Simulation summary

Within WC, Ba4P2S (space group Fd-3m) (remark: doubtful: it includes the strain energy of another functional's geometry) is found to have an E_form of -1.27 eV per atom.

orthorhombic PbSnS3 (space group Cmcm) was studied in r2SCAN+SOC, where its E_form equals -0.52 eV per atom.

orthorhombic Cu2TiS2Te (space group Imm2) was studied in r2SCAN meta-GGA, where its E_form equals -0.68 eV per atom.

Within r2SCAN+D3(BJ)-ATM, monoclinic Nb2TaC2 (space group C2/c) is found to have an E_form of -0.69 eV per atom.